Calculated properties

Al2Au (Fm-3m, no. 225), Au randomly substituted for Al, 5.8 per 100 lattice sites, or 9% of the Al sites by PBEsol -> typical nearest-neighbour Au–Au separation 2.78 Å, typical distance d(Au–Al) to the closest Al atom 2.57 Å, typical nearest-neighbour Al–Al separation 2.95 Å
[NiF4(H2O)2]²⁻(aq), distorted octahedral, triplet by ωB97M-V/SMD//B3LYP-D4 with no outer waters (remark: a species may have a lower form) -> IAO net charge q(Ni) 1.44 e, mean IAO partial charge on the F ligands -0.85 e, mean IAO partial charge on the H₂O ligands -0.02 e, IAO charge on the most positive H 0.412 e, spin population ρs(Ni) 1.80
wurtzite AlN, C at an interstitial site, net spin 0 μB at charge +4 and 1 μB at charge +3 by DD-r2SCAN (remark: one charge is never the lowest (negative U); the same atoms are lower as another defect; an unsure charge correction; such values missed their lab check) -> Eem for electron capture at q = +4 (vertical, if radiative) 3.69 eV, vertical photoionisation energy for electron release from charge state +3 6.58 eV, Eem for hole capture at q = +3 (vertical, if radiative) 0.07 eV, vertical hole photoionization energy of the defect in charge state +4 2.96 eV
the gas-phase reaction SiCl3(CH2CH2CH3) + Si(NH2)3 → SiCl2(CH2CH2CH3) + SiCl(NH2)3, second reactant: a molecular model of a K centre, which is a threefold Si with an unpaired electron; surface modeled: silicon nitride by r2SCAN-D4//ωB97X-D3(BJ) (remark: not checked against measurements) -> enthalpic barrier at 298 K from infinitely separated reactants along the doublet reaction path 25.1 kJ/mol
amorphous In-Ga oxide (In:Ga = 3:1), Ga atom (bonded to 4 O at 1.83 to 1.91 Å), defect-free, quenched sample 1 by HSE06 on r2SCAN geometries (remark: such values missed their lab check; a learned potential made the glass) -> ⁷¹Ga QCC (C_Q) 14.1 MHz
oxygen vacancy near the Si4O5N2/Si(001) interface, 1.9 Å into the amorphous Si4O5N2 from interface 1, total charge 0, reaction: among the atoms of Si-Si + H2O, a step that breaks Si-Si and O-H and forms Si-H and Si-H by RPBE (remark: one path at one site in one model; not checked against measurements) -> energy change from the isolated neutral site and gaseous H2O to the initial state 1.40 eV, energy of the final state with respect to the neutral site plus free H2O 1.56 eV
quartz (O2Si) (P3221, no. 154), H at an interstitial site neighboring an O interstitial, charge +1, C1 symmetry, local vibrational mode: the 3rd highest of 3, mainly a stretch of O-O, in a phonon gap by r2SCAN (remark: may lie within the host's longitudinal optical band) -> squared amplitude of the normalized mass-weighted eigenvector on one O atom at a distance of 1.46 Å from the defect O 0.52, fractional contribution of the defect's oxygen atom to the kinetic energy of the mode 0.44, angle of the mode eigenvector to the crystallographic c axis at the defect's oxygen atom 64 deg
m-HfO2, C-on-O substitution, on the O site with 3 Hf neighbours at a mean 2.08 Å, net spin 0 μB at charge +2 and 1 μB at charge +1, in a metastable form at charge +2 by r2SCAN + one-dimensional multiphonon theory with HSE06 coupling (remark: one charge is never the lowest (negative U); the spin is unsure; a lower electronic state was found; other routes probably dominate; such values missed their lab check badly, and real capture can be far faster) -> direct nonradiative multiphonon electron capture cross section at T = 300 K, initial charge state +2 3e-19 cm²
V_O defect in amorphous InGaZnO4, 168-atom sample no. 5 by HSE06 (relaxed in HSE06) (remark: a learned potential made the glass; not checked against measurements; corrected for the glass's own relaxation) -> long-range migration barrier from the lowest-energy site, charge state +2 1.23 eV
amorphous phase of In-Ga-Zn-O with 3:1:2 cation stoichiometry, In atom (neighbours O at 2.10, 2.15, 2.17, 2.20, 2.21 and 2.21 Å; nearest metal Zn at 2.93 Å; 4.2 Å from the defect) at interstitial H (charge 0; as H on metal; nearest metals Zn at 1.7 Å, In at 2.6 Å, In at 2.7 Å, Zn at 3.0 Å and Ga at 3.0 Å) by HSE06 on r2SCAN geometries (remark: a learned potential made the glass; the structure isn't a minimum in HSE06; this method's Ga and In couplings were 30 to 70% too small in two measured radicals; the isotropic part lacks core polarization; this form is never the stable one in HSE06) -> isotropic ¹¹⁵In HFCC 15.6 MHz, A_min(¹¹⁵In) (hyperfine principal value of smallest magnitude) 12.5 MHz, ¹¹⁵In hyperfine coupling tensor principal component (intermediate in magnitude) 13.1 MHz, principal hyperfine parameter Aii of ¹¹⁵In (largest in magnitude) 21.2 MHz
water-solvated NH3, singlet by ωB97M-V/SMD//B3LYP-D4 with 12 explicit outer waters -> average summed intrinsic atomic orbital charge of the outer-sphere waters -0.11 e
a 3-layer stack of WSe2 in AbA CaC AcA stacking, sites lettered from the bottom, anions in capitals by LDA (remark: not checked against measurements) -> calculated bandgap 1.08 eV
LaSi2 (I41/amd, no. 141), Cl substituting for Si in an off-center position by r2SCAN -> defect relaxation volume (216-site supercell) 20.2 Å³, nearest defect atom–La distance 2.69 Å, displacement of the Cl defect atom from its site center 1.25 Å, Q_Bader(Cl), defect atom -0.80 e
bare TiN(100) slab, inhibitor layer of butylsilane (bound by SiH3(nBu) → SiC4H11* + ½ H2), 1.78 nm² cell, 0.6 molecules per nm² by r2SCAN+rVV10 -> average Si-Ti distance in the surface bonds 2.85 Å, average Bader partial charge of the largest surface-bound fragment of a molecule -0.53 e, change in the cell's dipole moment from the uninhibited surface (positive if its positive end points outward) -0.25 e Å
zincblende Si0.5Ge0.5, vacant Si site, an ordered alloy, charge -3, spin 1/2, about C2v symmetry, nucleus: Si with 4 Ge at 2.41 to 2.47 Å, 2.47 Å from the atom with the most spin, mean of 2 alike by PBEsol on HSE06 geometries -> N↑ − N↓ in the atom's Voronoi cell 0.054 electrons
oxygen vacancy (V_O) close to the interface between amorphous SiO2 and amorphous InGaZnO4, 5.9 Å into the amorphous SiO2 from interface 2, total charge 0, reaction: Si-Si + HF → Si-F + H-Si by HISS (remark: one path at one site in one model; the reactants have a lower arrangement; not checked against measurements) -> energy change from the isolated neutral site and gaseous HF to the initial state -0.12 eV
polar orthorhombic (Pca21) HfO2 with Ti on 12.5% of the cation sites, stress-free, one quasi-random Hf28Ti4O64 cell, single domain, axis 1 the long one and 3 along the polarization as counted from fluorite by r2SCAN+rVV10 (remark: not checked against measurements) -> elastic constant C11 337 GPa, elastic constant C22 402 GPa, elastic constant C33 391 GPa, elastic constant C23 121 GPa, elastic constant C13 83 GPa, elastic constant C12 123 GPa
Al3Ti (I4/mmm, no. 139), Co-on-Al substitution, the lowest of the inequivalent sites by r2SCAN (remark: not checked against measurements) -> solution energy of Co relative to bulk Co and bulk Al 0.97 eV
gas-phase reaction Te(OEt)2 + H2O → Te(OH)(OEt) + EtOH by CCSD(T)//PBE0-D3(BJ) (remark: not checked against measurements) -> enthalpy of reaction at 298 K 15.8 kJ/mol
Hf + Re system (two neutral atoms in free space), lowest electronic state found, spin-unrestricted by scalar-relativistic r2SCAN -> ⟨S²⟩ at 1 Å 0.75, ⟨S²⟩ at 1.1 Å 0.75, ⟨S²⟩ at 1.2 Å 0.75, ⟨S²⟩ at 1.3 Å 0.75, ⟨S²⟩ at 1.4 Å 0.75, ⟨S²⟩ at 1.5 Å 0.75
gas-phase dissociative ionization e⁻ + Al(iPr) → Al + iPr⁺ + 2 e⁻ by CCSD(T)//ωB97X-D3(BJ) (remark: not checked against measurements) -> thermochemical threshold at 0 K 10.00 eV
hydroxylated bixbyite Y2O3(111), with 3.1 bridging OH per nm², surface Y atom (bonded to 5 O; 1.2 Å below the surface's top heavy atom; one of 3 alike) by HSE06 ΔSCF on r2SCAN+rVV10 geometries (remark: its lab check passed, but had no case like this; its calibration, in a metal, may not carry over; less sure for a transition metal in a compound) -> EB(Y 3d5/2) (E_vac = 0, calibrated to one experimental line) 160.13 eV
Al3LuNi2 (P6/mmm, no. 191), r2SCAN structure by HSE06 -> average Fermi velocity 7.17 ×10⁵ m/s
amorphous Si3N4 with 4.3 NH2 and 4.3 NH per nm², reaction N-H* + Ru(EtCp)2 → N-Ru(EtCp)* + EtCpH (Ru(EtCp)2 = bis(ethylcyclopentadienyl)ruthenium) at a full inhibitor layer of HCOOH (bound by HCOOH + NH2* → CHO2* + NH3; 4.3 per nm²), less one molecule per cell,, 1.16 nm² cell, gas at 10 Pa by transition-state theory on HSE06-D3(BJ)//r2SCAN+rVV10 (remark: not checked against measurements; an unconfirmed saddle; its edge-sharing tetrahedra may be unusually reactive; one patch of a glass that a learned potential made; the slab has a lower form; with estimated vibrations) -> log10 of the reverse rate constant in s⁻¹ at 250 °C 4.3, base-10 logarithm of the reactive sticking coefficient, 250 °C -24.2
bare, unpassivated (001) surface of the C54 polymorph of TiSi2, surface Ti atom (bonded to H and 8 Si; level with the adsorbate-free surface's top heavy atom) beside reacted Ta(NtBu)(NEt2)3 (split into C12H29N3Ta (on Si and Ti) and C4H10N (on Si and Ti)), coverage 0.64 per nm² by RPBE ΔSCF on r2SCAN+rVV10 geometries (remark: its lab check passed, but had no case like this; the thin slab distorts; the surface is metastable, as it has a lower form; its calibration, in a metal, may not carry over; other products may be lower) -> binding energy of the Ti 2p3/2 photoemission line (zero at the Fermi level, calibrated using one measured line) 453.80 eV
B19 IrW, r2SCAN structure, axes b < a < c by r2SCAN + spin-orbit coupling + Boltzmann transport with a constant relaxation time (remark: the same calculation in r2SCAN missed its lab check on Hall coefficients for a constant mean free path) -> low-field Hall coefficient R0 for H ∥ a at T = 295 K 2.13 ×10⁻¹⁰ m³/C, low-field Hall coefficient R0 for H ∥ b at T = 295 K 3.10 ×10⁻¹⁰ m³/C, low-field ordinary Hall coeff. (295 K, B ∥ c, n-type negative) 1.18 ×10⁻¹⁰ m³/C, ordinary Hall coefficient R0 in the weak-field limit at 295 K, averaged over directions (negative for electron-like carriers) 2.13 ×10⁻¹⁰ m³/C
gas-phase dissociation HfH(NMe2)2⁻ → Hf(NMe2)2 + H⁻ by ωB97M-V//ωB97X-D3(BJ) (remark: not checked against measurements) -> D(0 K) 2.23 eV
bare W(110) surface, etch step HF(g) → F (on 1 W) + H (on 2 W) (HF breaking its H-F bond), 1.13 nm² cell by rev-vdW-DF2//r2SCAN+rVV10 (remark: not checked against measurements) -> reactant adsorption energy before reaction (negative means binding) -0.30 eV, ΔE_rxn (separated reactants → product) -1.80 eV
Na + Ga system (two neutral atoms in free space), lowest electronic state found, positive if the Ga end is positive by scalar-relativistic r2SCAN -> permanent dipole moment (PDM) at R = 1 Å -4.01 D, permanent dipole moment (PDM) at R = 1.1 Å -4.14 D, permanent dipole moment (PDM) at R = 1.2 Å -4.26 D, permanent dipole moment (PDM) at R = 1.3 Å -4.35 D, permanent dipole moment (PDM) at R = 1.4 Å -4.42 D, permanent dipole moment (PDM) at R = 1.5 Å -4.48 D
CSZr2 MAX phase, r2SCAN structure by r2SCAN + Boltzmann transport with a constant mean free path (remark: not checked against measurements) -> transverse ordinary magnetoresistance Δρ/ρ0 (three-axis mean, B × mean free path = 100 T·nm) 3.2 %, transverse ordinary magnetoresistance Δρ/ρ0 (three-axis mean, B × mean free path = 1000 T·nm) 100 %, three-axis-averaged longitudinal orbital magnetoresistance at Bλ = 100 T·nm 1.4 %, three-axis-averaged longitudinal orbital magnetoresistance at Bλ = 1000 T·nm 25 %
α-Al2O3 (R-3c, no. 167), H at an interstitial site neighboring H at an interstitial site, charge +1, spin 1/2, about C1 symmetry, nucleus: O with 1 H at 1.76 Å and 4 Al at 1.87 to 2.01 Å, 1.76 Å from the atom with the most spin by PBEsol on HSE06 geometries (remark: this charge is never the stable one) -> isotropic part of the ¹⁷O hyperfine tensor -48.5 MHz, uniaxial hyperfine constant b of the oxygen-17 nucleus (A∥ = a + 2b) -15.5 MHz, ¹⁷O nuclear quadrupole coupling e²Qq/h 1.58 MHz, N↑ − N↓ in the atom's Voronoi cell 0.092 electrons
gas-phase dissociative electron attachment e⁻ + CH2C≡CH → CH2C + CH⁻, parent molecule: propargyl radical by PBE0-D3(BJ)//ωB97X-D3(BJ) (remark: not checked against measurements) -> thermochemical threshold at 0 K 5.74 eV